Calculated properties

Crystal  Space group  Case  Functional  Remark  Result
strontium tungsten oxide (SrW$_{2}$O$_{6}$)  C2/m  (111) facet  r2SCAN+U  -  adsorption energy E$_{ads}$ of H$_{2}$O on a surface metal or metalloid cation -1.05 eV; adsorption energy E$_{ads}$ of NH$_{3}$ on a surface metal or metalloid cation -1.17 eV; E$_{ads}$(H$_{2}$O) − E$_{ads}$(NH$_{3}$) on a metal or metalloid ion 0.13 eV
vanadium molybdenum oxide (V$_{2}$Mo$_{3}$O$_{12}$)  C2/c  (111) facet, on: cation  r2SCAN+U  -  adsorption energy E$_{ads}$ of H$_{2}$O on a surface metal or metalloid cation -1.15 eV; adsorption energy E$_{ads}$ of NH$_{3}$ on a surface metal or metalloid cation -1.52 eV; E$_{ads}$(H$_{2}$O) − E$_{ads}$(NH$_{3}$) on a metal or metalloid ion 0.37 eV
hafnium vanadium tungsten oxide (Hf$_{2}$V$_{2}$WO$_{12}$)  Pbcn  (010) facet, on: cation  DFT-r2SCAN  -  adsorption energy E$_{ads}$ of H$_{2}$O on a surface metal or metalloid cation -1.18 eV; adsorption energy E$_{ads}$ of NH$_{3}$ on a surface metal or metalloid cation -1.53 eV; E$_{ads}$(H$_{2}$O) − E$_{ads}$(NH$_{3}$) on a metal or metalloid ion 0.35 eV
LaO$_{14}$P$_{5}$ (011)  P2$_{1}$/c  on: cation  DFT-r2SCAN  -  adsorption energy E$_{ads}$ of H$_{2}$O on a surface metal or metalloid cation -1.46 eV; adsorption energy E$_{ads}$ of NH$_{3}$ on a surface metal or metalloid cation -1.47 eV; E$_{ads}$(H$_{2}$O) − E$_{ads}$(NH$_{3}$) on a metal or metalloid ion 0.01 eV
hollandite TiO2  I4/m  (110) surface, on: cation  DFT-r2SCAN  -  adsorption energy E$_{ads}$ of H$_{2}$O on a surface metal or metalloid cation -0.86 eV; adsorption energy E$_{ads}$ of NH$_{3}$ on a surface metal or metalloid cation -1.06 eV; E$_{ads}$(H$_{2}$O) − E$_{ads}$(NH$_{3}$) on a metal or metalloid ion 0.21 eV
NiFeTi2O6  P-1  (101) surface, on: cation  r2SCAN+U  with the H2O split  adsorption energy E$_{ads}$ of H$_{2}$O on a surface metal or metalloid cation -1.41 eV; E$_{ads}$(CO) − E$_{ads}$(H$_{2}$O) on a metal or metalloid ion 0.74 eV
B$_{2}$MoO$_{6}$ (20-1)  C2  on: cation  r2SCAN+U  -  adsorption energy E$_{ads}$ of H$_{2}$O on a surface metal or metalloid cation -0.72 eV
YPtSbO6  P-31c  (10-12) surface, on: cation  DFT-r2SCAN  -  adsorption energy E$_{ads}$ of H$_{2}$O on a surface metal or metalloid cation -1.66 eV; adsorption energy E$_{ads}$ of NH$_{3}$ on a surface metal or metalloid cation -2.43 eV; E$_{ads}$(H$_{2}$O) − E$_{ads}$(NH$_{3}$) on a metal or metalloid ion 0.78 eV